{"formula": "tetragonal Sr₂PdAg", "sg": "P4/mmm", "case": "lanthanum on the strontium site (La_Sr), 1 out of 16", "xc": "MACE-MPA-0 (machine-learned potential)", "energy of substitution [eV]": -0.41}
{"formula": "tetragonal Ti₃Ru₂Cu", "sg": "P4/mmm", "case": "neutral titanium on the copper site (Ti_Cu), 24-atom supercell, referenced to the pure elements", "xc": "r2SCAN", "E_form [eV]": 0.79}
{"formula": "Al2PAs", "sg": "P3m1", "case": "Sn substituting for Al (site 5 of 8), 1 in 32", "xc": "HSE06", "remark": "doubtful", "total spin magnetic moment of the cell [μ_B]": 0.500, "largest single-site spin moment (m_max) [μ_B]": 0.093}
{"formula": "hexagonal BaZnGa", "sg": "P6₃/mmc", "case": "(11-20) face, 4.4 Å slab", "xc": "r2SCAN+SOC", "surface energy per unit area [J m⁻²]": 0.68}
{"formula": "Ta3Mo5", "sg": "I4mm", "xc": "PET-OMAD-S (machine-learned potential)", "C44 [GPa]": 64.73, "Voigt-Reuss-Hill Poisson ratio ν_VRH": 0.349, "vL (polycrystal) [km/s]": 5.005, "vt (polycrystal) [km/s]": 2.408, "Debye temperature ΘD from the average sound velocity [K]": 319.1}
{"formula": "rhombohedral IrF₃", "sg": "R-3c", "case": "(11-20) face, 4.9 Å slab", "xc": "PET-MAD-S 1.6 (machine-learned potential)", "surface energy per unit area [J m⁻²]": 1.47}
{"formula": "Ir3Al4", "sg": "R-3m", "xc": "SG4", "average DOS within approximately ±0.4 eV of the Fermi level [states/eV per atom]": 0.401}
{"formula": "D019 Ti₃In", "xc": "HSE06", "average DOS within approximately ±0.4 eV of the Fermi level [states/eV per atom]": 0.685}
{"formula": "NbIr", "case": "(101) film, about 9 Å thick, with Mn for the outermost Nb", "xc": "PBEsol", "mean nearest-neighbour (NN) spacing [Å]": 2.639, "vertical height h between the lowest and highest atoms [Å]": 6.643, "separation between a replacement atom and the closest atom in the rest of the thin film [Å]": 2.654}
{"formula": "cubic Be₃CuS₄", "sg": "P-43m", "xc": "PBEsol", "heat of formation [eV per atom]": -0.82}
{"formula": "LiZrSe2", "case": "(11-20) film, about 11 Å thick", "xc": "vdW-DF-C09", "average DOS within approximately ±0.2 eV of the Fermi level [states/eV per atom]": 0.332}
{"formula": "cubic Ti₁₂Zn₃Sn", "sg": "Im-3m", "xc": "HSE06", "average DOS within approximately ±0.4 eV of the Fermi level [states/eV per atom]": 0.779}
{"formula": "tetragonal Fe₂Pt₃Ni", "sg": "P4/mmm", "case": "(110) face, 3.8 Å slab", "xc": "r2SCAN", "surface energy per unit area [J m⁻²]": 2.20}
{"formula": "trigonal CoCu", "sg": "P3m1", "xc": "r2SCAN", "average DOS within approximately ±0.4 eV of the Fermi level [states/eV per atom]": 0.562, "spin polarisation in the vicinity of the Fermi level [%]": -51.44, "largest single-site spin moment (m_max) [μ_B]": 1.933}
{"formula": "monoclinic Cu₂CoRhAl₇", "sg": "C2", "xc": "MS-PBEl", "remark": "doubtful: it includes the strain energy of another functional's geometry", "enthalpy of mixing ΔH_mix from the C2/m end members Cu₂Co₂Al₇ and Cu₂Rh₂Al₇ [meV atom⁻¹]": 4.762}
{"formula": "tetragonal Ni₅CuAl₄", "sg": "P4/mmm", "case": "(101) face, 11.3 Å slab", "xc": "PBEsol", "work function φ [eV]": 4.34}